DFT results

## SiO2(100) (I-42d) on a tetragonal InGaP2(100) [zincblende (110)] substrate
r2SCAN+rVV10 with HSE06 band edges results
valence band offset Ev(film) − Ev(substrate): -3.85 eV
conduction band offset Ec(film) − Ec(substrate): 2.20 eV

## cubic ScPd3(100) on a cubic KBr(100) substrate
r2SCAN+rVV10 results
remark: this method failed a lab check: work of separation
ideal work of separation (W_sep): 0.592 J/m^2

## P6/mmm Li3N(10-10) on Fm-3m RbH(100)
r2SCAN+rVV10 results
ideal work of separation (W_sep): 0.409 J/m^2
smallest cross-interface atomic separation: 1.77 angstrom
interface dipole Δ: 1.17 eV

## AlGaTeO6 (space group P42nm, No. 102)
r²SCAN results
shear elastic modulus: 130 GPa
tensile modulus: 325 GPa

## zinc-blende gallium(III) arsenide(110) surface (space group F-43m, No. 216)
r²SCAN results
surface energy per unit area: 0.72 J/m^2
experiment: surface energy = 0.87 J/m² ((110) face, fracture energy, fracture experiments)

## hexagonal CdS(10-10) on a cubic SrF2(111) substrate
r2SCAN+rVV10 with HSE06 band edges results
valence band offset Ev(film) − Ev(substrate): 3.60 eV
conduction band offset Ec(film) − Ec(substrate): -3.28 eV

## orthorhombic PtF4(010) on a TiO2(101) (P42/mnm) substrate
r2SCAN+rVV10 with HSE06 band edges results
valence band offset Ev(film) − Ev(substrate): -0.00778 eV
conduction band offset Ec(film) − Ec(substrate): -0.0804 eV

## Fm-3m NaCl(100) on Cmce P(010), fit 2
r2SCAN+rVV10 results
ideal work of separation (W_sep): 0.250 J/m^2
smallest cross-interface atomic separation: 3.52 angstrom
interface dipole Δ: -0.0443 eV

## ZnMg2SeS2 (space group Cmc21, No. 36)
an estimate of the branch point (r2SCAN) results
E_CNL − EV: 2.03 eV

## Nb(110) on Sr-ended SrZrO3(010) (orthorhombic perovskite structure)
r2SCAN+rVV10 with HSE06 band edges results
n-type Schottky barrier: 0.918 eV

## TiO2(110) (P42/mnm) on a zircon-type HfSiO4(100) substrate
r2SCAN+rVV10 results
ideal work of separation (W_sep): 0.767 J/m^2
smallest cross-interface atomic separation: 2.08 angstrom
interface dipole Δ: 0.484 eV

## monolayer ZrSe2 on Cr(110)
r2SCAN+rVV10 with HSE06 band edges results
remark: the sheet didn't stay whole; this method failed a lab check: a barrier's change between two contacts, against spectra
n-type Schottky barrier: 0.504 eV
p-type Schottky barrier: 0.538 eV